Calculated properties

Crystal, Space group, Theory, Formation energy from the elements [eV atom⁻¹]
Sr3Au8, Immm, r²SCAN, -0.65
cesium sodium lead oxide CsNaPbO3, "C2/c, #15", r2SCAN+rVV10, -1.44
iron aluminum germanide Fe14AlGe, "Cmmm, #65", r²SCAN, -0.05
Mn6N, C2/m, r²SCAN, -0.21